DFT results

[derived from HSE06, and from the study of a defect (r2SCAN+rVV10, against HSE06's band edges, with one trapped carrier's self-interaction removed)] BiAsO3 (space group P21/c), Ge_As center: distance of the dopant's acceptor level from the nearer band edge = 1.29 eV
[r2SCAN+rVV10] Bi31GdO16Se32 (space group P4mm): shear modulus = 25 GPa, Young's modulus = 66 GPa
[a learned potential, on a structure that it relaxed and DFT didn't] LaOs2B2 (space group Fddd), partner: Ag(111), face: (1 0 0): work of adhesion to Ag(111) by a learned potential, on a structure that it relaxed and DFT didn't = 2.23 J/m²
[r2SCAN+rVV10] Ir2BaAs2 (space group I4/mmm): formation energy = -0.75 eV/atom
[r2SCAN] YNi5Si2 (space group Immm): volume = 13.1 Å³/atom
[r2SCAN] (001) Pd5Ni surface (space group P4/mmm): surface energy = 1.72 J/m2
[r2SCAN+rVV10] Cd4Nd4Ba4HF (space group I-4) (remark: 4f moments left out; the magnetic order is undecided): largest atomic moment = 0.06 μB, magnetisation = 0.03 T, size of the spin polarisation at Fermi level = 14 %
[r2SCAN] RhAs2 (space group P21/c): formation energy = -0.57 eV/atom
[r2SCAN] Bi2Pd3S2 (space group I213): volume = 21.1 Å³/atom
[r2SCAN] Dy2O4 (space group C2/m): bulk modulus = 156 GPa
[r2SCAN] Ga16InOs6Sc6 (space group Fm-3m): volume = 16.8 Å³/atom
[HSE06] K2CaSnO4 (space group I-4): formation energy = -1.92 eV/atom
[PBEsol] Dy2NaRbO4 (space group P63/mmc): bulk modulus = 86 GPa
[r2SCAN] In2CuPt2Hf3Sb (space group I-4m2): formation energy = -0.75 eV/atom
[r2SCAN] NbLiSiO5 (space group P21/c): net magnetic moment = 0.00 μB/atom
[r2SCAN] AlV4Si2As5 (space group Cmm2): bulk modulus = 144 GPa